First-principles data

| Compound | Case | Functional | Result |
|---|---|---|---|
| gaseous Al(MeCp)Me⁻ | singlet, rearranged, anion of: methyl(methylcyclopentadienyl)aluminium | ωB97X-D3(BJ) | zero-point energy 3.927 eV |
| an adlayer of CN on Mo(321) | 1.11 nm² cell | r2SCAN+rVV10//rev-vdW-DF2 | mean formation energy per adsorbate (9.9 per nm², against CH4(g), NH3(g) and H2(g)) 1.25 eV; mean formation energy per adsorbate (10.8 per nm², against CH4(g), NH3(g) and H2(g)) 1.40 eV |
| Si(CH3)(CHCH2) adsorbed on Cu(111) | - | rev-vdW-DF2 | shortest bond from adsorbate C to surface Cu 2.26 Å; shortest bond from adsorbate Si to surface Cu 2.29 Å; C-C bond length within the adsorbate 1.38 Å; longest C-Si bond length within the adsorbate 1.90 Å |
| monoclinic (P21/c) ZrO2 with Li on 6.25% of the cation sites and compensating vacancies on 4.69% of the O sites | stress-free, one quasi-random Zr30Li2O61 cell | r2SCAN+rVV10 | density 5.528 g/cm³; effective polar phonon frequency 347 cm-1 |